rVV10 predicts that beta-SnSe (space group Cmcm) (+3% biaxial strain in the (001) plane, other dimensions held) has a mean electron effective mass of 0.11 electron masses.